First-principles data

[r2SCAN] FeNiPdPt intermetallic in P42/mmc, tetragonal: self-consistent anisotropy field in r2SCAN = -2.9 T, self-consistent magnetic hardness κ in r2SCAN = 0.00, self-consistent bound on the energy product in r2SCAN = 0 kJ/m³, magnetisation μ0M in r2SCAN = 1.10 T
[r2SCAN] CeCo4Ga intermetallic in P-6m2, hexagonal: self-consistent anisotropy field in r2SCAN = -4.7 T, self-consistent magnetic hardness κ in r2SCAN = 0.00, self-consistent bound on the energy product in r2SCAN = 0 kJ/m³, magnetisation μ0M in r2SCAN = 0.61 T